First-principles data

wz-CoO(0001) with 5.7 bridging OH nm⁻², as a model of the native oxide on cobalt, bis(ethylcyclopentadienyl)ruthenium adsorbed on a full inhibitor layer of 3-hexyne (bound by hexyne + H* → C6H11*; 2.8 per nm²), less one molecule per cell,, 1.40 nm² cell, gas at 10 Pa
functional: transition-state theory on rev-vdW-DF2//r2SCAN+rVV10
remark: not checked against measurements; this method nearly closes the oxide's gap; with estimated vibrations
log10 of the equilibrium fractional coverage by the intact molecule, ignoring reactions (250 °C): -7.3

amorphous Si3N4 with 4.3 NH2/nm² and 4.3 NH/nm² vs amorphous SiO2 with 4.1 OH/nm², initial uptake of (cyclopentadienyl)tris(dimethylamido)hafnium with no inhibitor, precursor at 10 Pa
functional: transition-state theory on HSE06-D3(BJ)//r2SCAN+rVV10 (no better than guessing on published processes)
remark: r2SCAN+rVV10 missed its lab check on sticking probabilities; first steps on ideal surfaces, not a film's selectivity; one patch of a glass that a learned potential made; the slab has a lower form; this approach missed its lab check on selectivity; uptake on Si3N4 may be too low
log10 of the uptake rate on Si3N4 over that on SiO2 (150 °C): -1.3
log10 of the uptake rate on Si3N4 over that on SiO2 (250 °C): -2.6
log10 of the uptake rate on Si3N4 over that on SiO2 (350 °C): -3.5

silicon (100)-(2×1) surface in which every dimer carries one NH2 group and one hydrogen atom (NH2 always on the same side of the row), reaction [C4H9S]* + Ru(tmm)(CO)3 → [C4H9S]Ru(tmm)(CO)2* + CO (Ru(tmm)(CO)3 = tricarbonyl(trimethylenemethane)ruthenium) at a full inhibitor layer of butanethiol (bound by BuSH + NH2* → C4H9S* + NH3; 3.4 per nm²), less one molecule per cell,, 1.18 nm² cell, gas at 10 Pa
functional: transition-state theory on rev-vdW-DF2//r2SCAN+rVV10
remark: not checked against measurements; an unconfirmed saddle; with estimated vibrations
Arrhenius activation energy of the reaction from the adsorbed state (250 °C): 1.84 eV
log10 of the rate constant of the reaction from the adsorbed state in s⁻¹ (250 °C): -4.1
log10 of the reverse rate constant in s⁻¹ (250 °C): 9.1
log10 of the reaction probability per collision (250 °C): -17.4

β-Si3N4(0001) with 6.0 Cl and 6.0 NH per nm², reaction N-H* + HfCl4 → N-HfCl3* + HCl, 1.50 nm² cell, gas at 10 Pa
functional: transition-state theory on r2SCAN+rVV10
remark: this method missed its lab check on sticking probabilities; a lower path may exist; with estimated vibrations
log10 of the net rate per site in s⁻¹, ignoring competing reactions (150 °C): -40.2
log10 of the net rate per site in s⁻¹, ignoring competing reactions (250 °C): -32.6
log10 of the net rate per site in s⁻¹, ignoring competing reactions (350 °C): -27.4
log10 of the net rate per site in s⁻¹, ignoring competing reactions (450 °C): -23.7

Cu2O(100) with 5.6 bridging OH/nm² standing in for copper's native oxide, carrying the product of the reaction O-H* + MoF6 → O-MoF5* + HF, reaction MoF5* + H2 → MoHF4* + HF, 1.43 nm² cell, gas at 10 Pa
functional: transition-state theory on optB88-vdW//r2SCAN+rVV10
remark: not checked against measurements; other bonds change too; the precursor's own reaction is doubtful
Arrhenius activation energy of desorption of the gaseous product (250 °C): 0.73 eV
log10 of the rate constant of desorption of the gaseous product in s⁻¹ (250 °C): 8.5

W(110) (clean surface), reaction [C6H5N]H* + Hf(NMe2)4 → [C6H5N]Hf(NMe2)3* + HNMe2 (Hf(NMe2)4 = tetrakis(dimethylamido)hafnium) at a full inhibitor layer of aniline (bound by aniline → C6H6N* + ½ H2; 2.7 per nm²), 1.48 nm² cell
functional: r2SCAN+rVV10
Bader charge of the reacting H atom at the transition state: 0.45 e
Bader charge of the reacting Hf atom at the transition state: 2.46 e

amorphous HfO2 surface with an OH density of 6.7 nm⁻², reaction O-[C4H12NSi]* + Hf(NEtMe)4 → O-Hf(NEtMe)3* + [C4H12NSi]NEtMe (Hf(NEtMe)4 = tetrakis(ethylmethylamido)hafnium) at a full inhibitor layer of bis(dimethylamino)dimethylsilane (bound by SiMe2(NMe2)2 + H* → SiC4H12N* + C2H7N; 1.7 per nm²), 1.19 nm² cell, gas at 10 Pa
functional: transition-state theory on optB88-vdW//r2SCAN+rVV10
remark: not checked against measurements; a higher saddle may lie on the way; from a constrained structure, not a true saddle; one patch of a glass that a learned potential made; other bonds change too; the true top may be higher; with estimated vibrations
log10 of the net rate per site in s⁻¹, ignoring competing reactions (150 °C): -13.4
log10 of the net rate per site in s⁻¹, ignoring competing reactions (250 °C): -11.9
log10 of the net rate per site in s⁻¹, ignoring competing reactions (350 °C): -10.9

Ru(0001) (clean surface), reaction [C3H4F3S]* + HfCl4 → Cl* + [C3H4F3S]HfCl3 at a full inhibitor layer of CF3C2H4SH (bound by CF3C2H4SH → C3H4SF3* + ½ H2; 5.7 per nm²), less one molecule per cell,, 1.57 nm² cell, gas at 10 Pa
functional: transition-state theory on optB88-vdW//r2SCAN+rVV10
remark: not checked against measurements; from a constrained structure, not a true saddle; the products lie above the transition state; the reference layer relaxed to a lower form; the separated products may be too high; the top may be a constrained point on the way into the layer; with estimated vibrations
log10 of the net rate per site in s⁻¹, ignoring competing reactions (150 °C): -2.9
log10 of the net rate per site in s⁻¹, ignoring competing reactions (250 °C): -2.4
log10 of the net rate per site in s⁻¹, ignoring competing reactions (350 °C): -2.1

Cu(111) (clean surface), reaction AlHMe2 → AlMe2* + H* (AlHMe2 = hydridodimethylaluminium) at a full inhibitor layer of aniline (bound by aniline → C6H6N* + ½ H2; 5.4 per nm²), less one molecule per cell,, 1.48 nm² cell, gas at 10 Pa
functional: transition-state theory on r2SCAN+rVV10
remark: not checked against measurements; assumes that the H is carried off; with estimated vibrations
log10 of the net rate per site in s⁻¹, ignoring competing reactions (150 °C): 4.5
log10 of the net rate per site in s⁻¹, ignoring competing reactions (250 °C): 4.5
log10 of the net rate per site in s⁻¹, ignoring competing reactions (350 °C): 4.4

hydroxyl-covered wurtzite ZnO(0001) (bridging OH coverage 5.6 nm⁻²), MoO2Cl2 adsorbed on a full inhibitor layer of aniline (bound by aniline + OH* → C6H6N* + H2O; 4.9 per nm²), less one molecule per cell,, 1.44 nm² cell
functional: transition-state theory on HSE06-D3(BJ)//r2SCAN+rVV10
remark: not checked against measurements; the polar slab has an unscreened field; with estimated vibrations
log10 of the rate constant of molecular desorption in s⁻¹ (250 °C): 11.5
log10 of the rate constant of molecular desorption in s⁻¹ (400 °C): 13.1

amorphous Ta2O5 with an OH density of 4.7 nm⁻², functionalized through Ru(chd)(CO)3 → Ru(chd)(CO)2* + CO, chd = cyclohexadiene, reaction Ru(chd)(CO)2* + H2 → Ru(chd)(CO)(H2)* + CO, 1.27 nm² cell, gas at 10 Pa
functional: transition-state theory on ωB97M-V//r2SCAN+rVV10
remark: not checked against measurements; one patch of a glass that a learned potential made; the ligand could probably leave far faster unaided; the precursor's own reaction is doubtful; the slab has a lower form; with estimated vibrations
log10 of the rate constant of the reaction from the adsorbed state in s⁻¹ (250 °C): -2.8

Mo(110) (clean surface), reaction C5H14NSi* → CH2* + C4H12NSi* at a full inhibitor layer of (dimethylamino)trimethylsilane (bound by SiMe3(NMe2) → SiC5H14N* + ½ H2; 2.0 per nm²), 1.54 nm² cell
functional: rev-vdW-DF2//r2SCAN+rVV10
remark: r2SCAN+rVV10 missed its lab check on layers' densities and losses; the products may lie far above their lowest places
reaction energy (to the adsorbed products): -0.27 eV